DFT results

At the HSE06 level, B on Sb's site in zinc-blende GaSb (space group F-43m) shows a distance from the B atom to its nearest neighbour, Ga (charge -2) of 2.13 Å and a displacement of the B atom from the lattice site (charge -2) of 0.04 Å.
According to HSE06, the point defect B_{As} in zinc-blende gallium arsenide (space group F-43m, No. 216) has a distance from the B atom to its nearest neighbour, Ga (charge -1) of 2.09 Å, a displacement of the B atom from the lattice site (charge -1) of 0.01 Å, a distance from the B atom to its nearest neighbour, Ga (charge -2) of 2.09 Å and a displacement of the B atom from the lattice site (charge -2) of 0.04 Å.